Calculated properties

At the r2SCAN+U level, Li2Ni3RhO8 (space group C2/m) shows a nearest neighbours (Ni–O) of 1.87 Å, a nearest neighbours (Li–O) of 1.90 Å and a nearest neighbours (Rh–O) of 1.96 Å.
According to r2SCAN+rVV10, C8H16Cl2S2Se (space group C2/c) has a volume of 10.2 Å³ per atom.